Simulation summary

1. F-43m GaP (110)/P-3m1 La2O2S (01-11) interface: r²SCAN+rVV10 with HSE06 band edges valence offset (film less substrate) 1.49 eV, conduction offset (film less substrate) -0.38 eV
2. F-43m GaSb (100)/F-43m CuI (100) interface, coincidence cell 2: r²SCAN+rVV10 (remark: not checked against measurements) valence offset (film less substrate) -0.12 eV, conduction offset (film less substrate) -1.36 eV
3. I-42d MgGeP2(001) on P-4m2 AlInAs2(001) [zincblende (100)]: r²SCAN+rVV10 with dielectric-dependent hybrid r²SCAN band edges (remark: not checked against measurements) valence offset (film less substrate) -0.52 eV, conduction offset (film less substrate) 0.16 eV
4. Fddd Ag2SO4 (011)/P-4m2 Si3Ge (110) [diamond structure (100)] interface: r²SCAN+rVV10 with HSE06 band edges valence offset (film less substrate) -2.22 eV, conduction offset (film less substrate) 0.12 eV